Simulation summary

compound; space group; functional; remark; result
Na₅AtBr₄; No. 12; r²SCAN+SOC; -; "spin-splitting energy ΔE (VB) 0.00 meV; linear-in-k valence-band spin-splitting parameter 0.00 eV Å; CB spin splitting 0.00 meV; conduction-band spin-splitting coefficient α 0.00 eV Å"
La₈SbP₃Te₄; No. 166; r²SCAN+rVV10; -; "shear modulus 36.3 GPa; Young's modulus E 92.0 GPa; Poisson coefficient 0.27; density 6.05 g cm⁻³; B 65.5 GPa; A^U 1.6"
YBi₂WO₈; No. 65; r2SCAN meta-GGA; -; bulk modulus B0 143 GPa
CrAlB; No. 63; r2SCAN meta-GGA; -; "reflectivity at 450 nm 46 %; reflectivity at 550 nm 50 %; reflectivity at 633 nm 52 %; reflectivity at 650 nm 52 %"
MgPd₄Al₃; No. 123; r2SCAN meta-GGA; -; "reflectivity at 450 nm 20 %; reflectivity at 550 nm 59 %; reflectivity at 633 nm 86 %; reflectivity at 650 nm 89 %"
MnPt₉Al₂; No. 123; r2SCAN meta-GGA; -; calculated band gap with SOC 0.00 eV
CuI₂Cl; No. 11; HSE06 hybrid DFT; -; calculated E_gap 1.6 eV
HfCuSi₂; No. 129; r2SCAN meta-GGA; -; average imaginary part of the interband relative permittivity (800–2500 nm) 24
Tm3Rh3Ga8; Immm; r2SCAN meta-GGA; 4f levels left out; calculated E_gap 0.0 eV
Ba2Eu2Sb2O; I4/mmm; r²SCAN+rVV10; -; "magnitude of e²qQ/h at the Eu site 421 MHz; highest-frequency Eu NQR line 126 MHz; principal component of the electric field gradient at the antimony site -0.74 ×10²¹ V/m²; electric field gradient asymmetry η at the antimony nucleus 0.00; magnitude of e²qQ/h at the Sb site 9.67 MHz; highest-frequency Sb NQR line 2.90 MHz"
PdPuO4; P21/c; r²SCAN+U; -; E_form -1.9 eV atom⁻¹
Zr₂TiNi₂; No. 71; r2SCAN meta-GGA; -; "imaginary part of the dielectric constant due to interband transitions at 3 eV 16; imaginary part of the dielectric constant due to interband transitions at 5 eV 7.9"
Ba₄Pt₂Au; No. 122; r2SCAN meta-GGA; -; "lightness in the CIE L*a*b* color space 65; CIELAB a* (+ red, − green) 25; color parameter b* 15; CIE 1976 a,b chroma 30"
ZrNi₁₅Si₄; No. 123; r2SCAN meta-GGA; -; "imaginary part of the dielectric constant due to interband transitions at 3 eV 12; imaginary part of the dielectric constant due to interband transitions at 5 eV 8.5"
Sc3PS2; Immm; r2SCAN meta-GGA; -; "real relative permittivity (n² − k²) at 633 nm 0.10; imaginary part of the relative permittivity at 633 nm 2.3"
AcCrSbO₆; No. 9; r²SCAN+U shifted to the HSE06 gap; -; "direct absorption onset at α = 1 μm⁻¹ 2.87 eV; calculated absorption onset energy minus bandgap 0.05 eV; direct absorption onset at α = 10 μm⁻¹ 3.90 eV; absorption coefficient at 589 nm from direct transitions 0.00 per μm; photovoltaic efficiency limit of a 0.5 μm film from direct optical transitions 4.6 %"